## NbRh3 [Pm-3m]
AM05 results
E_form: -0.54 eV/atom

## C15 LaRh2
r2SCAN results
E_form: -0.72 eV/atom